Li2TaSbO6 (space group P4/m), at 6 GPa by PBE => volume per atom 11 Å³/atom